Formula, Symmetry, System, Theory, Remark, Result
neutral Ru atom interacting with a neutral Rh atom in vacuum, -, "spin-polarized (unrestricted), lowest state found", scalar-relativistic PBE0, unlike r2SCAN's, number of excess majority-spin electrons at a distance of 2 Å 3
rhodium interstitial in amorphous HfO2, -, averaged over cells with only the lowest-energy site of each counted, r2SCAN+rVV10 on r2SCAN geometries, not checked against measurements; a learned potential made the glass, (3+/+) defect level above the top of the valence band 1.36 eV; (+/0) defect level above the top of the valence band 2.82 eV; (0/−) defect level above the top of the valence band 2.98 eV
reaction Mo(N(CH3)2)4* → Mo(N(CH3)2)3* + N(CH3)2* on Mo(110) precovered with 24.0 B per nm², -, surface cell area 1.75 nm², optB88-vdW//rev-vdW-DF2, the same calculation in rev-vdW-DF2 missed its lab check on clean surfaces' barriers; the saddle has no imaginary mode on a rigid slab; the surface itself rearranges; the search may have missed a lower arrangement of the layer; the clean surface's value is doubtful; the top lies below the separated reactants or products, "change in transition-state energy from the clean surface, with both energies relative to the gas -0.38 eV"
pseudomorphic V/Ir(100), -, -, PBEsol, the same calculation in r2SCAN+rVV10 missed its lab check on wetting; a layer relaxed to another structure in this method, per-atom energy of added monolayer 2 with the unstrained bulk metal as zero -0.06 eV; per-atom energy of added monolayer 3 with the unstrained bulk metal as zero 0.17 eV
CSi, "P6_3mc, no. 186", "knocked-on silicon atom, 4H polytype, PKA on one of the inequivalent sites with 4 C nearest neighbors, 192-atom supercell at 0 K, recoil along [0.83 -1 0.17 -0.06], 51° from the direction to a bonded neighbor, impact parameter 0.6 Å with the C atom 3.6 Å ahead", r2SCAN molecular dynamics, -, maximum kinetic energy of any atom other than the PKA at a recoil energy of 11.9 eV 2.4 eV; maximum kinetic energy of any atom other than the PKA at a recoil energy of 14.3 eV 2.9 eV; maximum kinetic energy of any atom other than the PKA at a recoil energy of 17.2 eV 3.5 eV; maximum kinetic energy of any atom other than the PKA at a recoil energy of 20.6 eV 4.3 eV; maximum kinetic energy of any atom other than the PKA at a recoil energy of 24.8 eV 4.6 eV; maximum kinetic energy of any atom other than the PKA at a recoil energy of 29.7 eV 4.6 eV
low-density non-crystalline InGaZnO4 (mass density 4.75 g/cm³), -, "Ga atom (bonded to 4 O at 1.83 to 1.86 Å), pristine, quenched model 3", HSE06 on r2SCAN geometries, such values missed their lab check; a learned potential made the glass, quadrupole interaction constant C_Q of the ⁷¹Ga nucleus 16.2 MHz
a-GeS2, -, "reaction Ge-S + HF → Ge-F + H-S of one molecule with one Ge-S bond, reacted configuration for one typical 2.26 Å bond, starting first shell of attacked Ge: 4 S, of departing S: 2 Ge, starting angle at S 82°", r2SCAN+rVV10, a learned potential made the glass, net atomic charge on the attacked Ge (Bader) 1.68 e; partial charge (Bader) on the leaving S -0.27 e; QTAIM charge of the molecule's F atom -0.73 e; QTAIM charge of the transferred H atom -0.01 e
"In-substituted rutile TiO2 (8-f.u. supercell, 4 In_Ti, 2 oxygen vacancies)", -, "lowest arrangement found, stress-free, space group Imma, the ideal rutile cell's axes a ≤ b", PBEsol on r2SCAN+rVV10 geometries, this method missed its lab check; the rutile cell is probably only metastable, optical relative permittivity parallel to a 4.67; relative permittivity at optical frequencies for E ∥ b 4.67; optical dielectric constant along the c axis 5.35
(10-10)-oriented AlN whose outermost Al atoms each carry one NH2 and whose outermost N atoms each carry one H, -, "Cl atom (in Cl3Hf; bonded to Hf; accepting an H bond from N; one of 3 alike) of the adsorbed product of the step N-H* + HfCl4 → N-HfCl3* + HCl, coverage 1.08 × 10¹⁴ cm⁻²", HSE06 ΔSCF on r2SCAN+rVV10 geometries, "its lab check passed, but had no case like this; the product may have lower forms", chlorine 2p3/2 ionisation energy referred to the adsorbate-free surface's vacuum level after calibration against a single measured line 202.75 eV
wurtzite-type Al0.83Sc0.17N with lanthanum substituted on 2.08% of the cation sites, -, "fully relaxed, single Al39Sc8LaN48 SQS", HSE06, -, "ε⊥(0) relative to c at fixed strain 8.91; low-frequency dielectric constant for E ∥ c, clamped cell 11.20"
"La,Ta co-doped antipolar orthorhombic Pbca HfO2 with 6.25% La and 6.25% Ta on the cation sites", -, "fully relaxed, single Hf28La2Ta2O64 SQS", LDA, not checked against measurements, E − E_Pca2_1 -18.1 meV per formula unit
"ZrO2 in the tetragonal P42/nmc structure with Bi replacing 6.25% of the cations, charge-balanced by vacancies on 1.56% of the O sites", -, "fully relaxed, single Zr30Bi2O63 SQS", r2SCAN+rVV10, not checked against measurements, bulk modulus K (VRH) 183 GPa; Hill-averaged shear modulus 67 GPa
gas-phase reaction Lu(OH)3 → Lu(OH)2 + OH, -, -, PBE0-D3(BJ), not checked against measurements, ΔH_diss(298 K) of the bond 479.6 kJ mol⁻¹; ΔS of reaction at T = 298 K and p = 1 bar 143 J/(mol K)
"1,2,4-triazole adsorbed on hydroxylated monoclinic ZrO2(-111), with 4.5 bridging OH per nm²", -, molecularly adsorbed at 0.75 per nm², r2SCAN+rVV10, -, slab deformation energy 0.21 eV; E_def(adsorbate) 0.06 eV; interaction energy of the strained adsorbate and surface in the distortion/interaction analysis -1.73 eV; nonlocal dispersion component of E_ads -0.30 eV
r-TiO2 (rutile phase), -, "(110)-oriented film under -2% biaxial strain, space group Imma", r2SCAN+rVV10, not checked against measurements, strain energy with respect to the stress-free structure 50.3 meV per formula unit; mean of the two in-plane principal stresses (tension taken as positive) -13.3 GPa
a-Si3N4 surface bearing 4.3 NH2 groups and 4.3 NH groups per nm², -, "MoCl5 adsorbed on a full inhibitor layer of dichlorodimethylsilane (bound by SiMe2Cl2 + H* → SiC2H6Cl* + HCl; 2.6 per nm²), 1.16 nm² supercell", rev-vdW-DF2//r2SCAN+rVV10, not checked against measurements; its electronic state is in doubt; one patch of a glass that a learned potential made; the slab has a lower form, "adsorption energy of the intact molecule, negative when bound -0.56 eV"
gaseous Mo(O)H2, -, name: dihydridooxomolybdenum, ωB97M-V//ωB97X-D3(BJ), a ground state's spin is unsure, Mo 4d AO contribution to the excess-electron MO (optimized anion) 70 %; Mo 5s AO contribution to the excess-electron MO (optimized anion) 26 %; r_rms of the extra electron's orbital in the relaxed anion 1.7 Å
gas-phase reaction GeCl3(OEt) → GeCl2(OEt) + Cl, -, -, ωB97M(2)//PBE0-D3(BJ), -, ΔH_diss(298 K) of the bond 384.6 kJ mol⁻¹
an O vacancy with added NH near the interface of amorphous SiO2 on amorphous InGaZnO4 (model 2), -, 3.2 Å into the amorphous InGaZnO4 from interface 1, HSE06, one site in one model; the passivant doesn't stay bonded at the defect; includes a wider rearrangement of the stack; this method missed its lab check, "E(+2/0) − EV, with EV of amorphous InGaZnO4 1.06 eV"
polar orthorhombic (Pca21) ZrO2 with Ca on 3.12% of the cation sites and compensating vacancies on 1.56% of the O sites, -, "epitaxially strained to the (111) plane of the polar phase at -3% biaxial strain, in its own lowest-energy orientation, single Zr31CaO63 SQS", r2SCAN+rVV10, -, average AIM (Bader) charge of Ca 1.57 e; average AIM (Bader) charge of Zr 2.68 e; average AIM (Bader) charge of O -1.34 e
tetragonal polymorph of ZrO2 (P42/nmc) with 6.25% of its cation sites taken by Y and 6.25% by Ta, -, "epitaxially strained to the (001) plane of the polar phase at -2% biaxial strain, in its own lowest-energy orientation, single Zr28Y2Ta2O64 SQS", HSE06 on r2SCAN+rVV10 geometries, not checked against measurements, "HOMO offset relative to the polar Pca2_1 film, with levels aligned at the anions -0.09 eV; conduction band edge relative to that of the polar Pca21 film, with levels aligned at the anions 0.09 eV"
hydroxylated α-quartz SiO2(0001) with 9.7 geminal silanols per nm², -, "etch step (*O)2SiF2 + HF(g) → (*O)SiF3 + *OH (HF breaking the Si-O back bond, with a neighbouring group of the surface as the proton's relay), 1.44 nm² surface cell", ωB97M-V//r2SCAN+rVV10 with a CCSD(T) cluster correction, r2SCAN+rVV10 missed its lab check on barriers; a higher saddle may lie on the way; the saddle covers only a later part of the step, "activation energy Ea, referenced to the adsorbed state 1.19 eV; apparent activation barrier relative to the separated reactants 0.74 eV"
polar orthorhombic (Pca21) Hf0.5Zr0.5O2 with Gd on 6.25% of the cation sites and compensating vacancies on 1.56% of the O sites, -, "ε = +3% (biaxial), (001) film, Hf15Zr15Gd2O63 SQS supercell, uniform P reversal along the tetragonal-mediated path", r2SCAN+rVV10, "not checked against measurements; the tetragonal structure is no minimum here, so the path may pass by others", "ΔE between final and initial polarization states, E_final − E_initial, with dopants kept on their original sites 17.9 meV per formula unit; Ps along c (ΔP/2) 36.5 μC/cm2"
wurtzite AlN with Mg on 25% of the cation sites and Ge on 25% of the cation sites, -, "stress-free, one quasi-random Al24Mg12Ge12N48 cell", r2SCAN+rVV10, -, average Born effective charge of N perpendicular to the c axis -2.51 e; mean Born dynamical charge of N along [0001] or [001] (c axis) -2.63 e